First-principles data

With r2SCAN with half a core hole, we obtain for an O atom (neighbours Zn at 1.96 Å (which has 4 O), Ga at 2.03 Å (5 O), In at 2.13 Å (5 O), In at 2.29 Å (6 O); 2.71 Å from the defect) at an O vacancy (charge +2; the missing O was bonded to 1 In, 1 Ga and 2 Zn; nearest metals Zn at 2.2 Å, Zn at 2.4 Å, In at 2.4 Å, Ga at 3.0 Å and In at 3.6 Å) in InGaZnO4 (amorphous) (broadened by 1 eV, energy scale aligned to the experimental peak of ZnO) (remark: not checked against measurements; a learned potential made the glass; includes a lasting rearrangement of the glass) a σ_peak (O K-edge absorption, 1st of 3 peaks) of 1.17 Mb, a cross section at the 2nd of 3 maxima in the O K-edge NEXAFS of 0.65 Mb and an O K-edge NEXAFS cross section at the 3rd of 3 maxima of 0.74 Mb.
With r2SCAN with half a core hole, we obtain for an O atom (neighbours Ga at 1.89 Å (which has 4 O), Ga at 1.92 Å (5 O), In at 2.29 Å (5 O), In at 2.30 Å (6 O)) in amorphous mixed oxide of indium, gallium and zinc in the atomic proportions 4:2:3 (melt-quench model no. 1, without defects, 1 eV smearing, energy calibration from the experimental ZnO peak position) (remark: not checked against measurements; a learned potential made the glass) a σ_peak (O K-edge absorption, 1st of 3 peaks) of 1.16 Mb, a cross section at the 2nd of 3 maxima in the O K-edge NEXAFS of 1.09 Mb and an O K-edge NEXAFS cross section at the 3rd of 3 maxima of 0.89 Mb.